According to r2SCAN+rVV10, a surface O atom (bonded to Ge, and to Ti of the adsorbate; 0.1 Å above the adsorbate-free surface's top heavy atom) beside the adsorbed product of the step O-H* + Ti(OiPr)4 → O-Ti(OiPr)3* + iPrOH on (2×1)-reconstructed Ge(100) surface with one Ge–OH and one Ge–H per dimer, all Ge–OH on the same side of the row (at a coverage of 0.78/nm²) (remark: the product may have lower forms) has a bond distance R(O–Ge) of 1.79 Å and a length of the O-Ti bond to the adsorbed species of 1.81 Å.